Simulation summary

Formula, Space group, System, Method, Surface energy γ [J/m²]
niobium iron carbide (NbFe2C2), P-3m1, (201) surface, r²SCAN, 1.91
lithium beryllium carbide (Li2BeC3), Pmma, (100) surface, r²SCAN, 0.61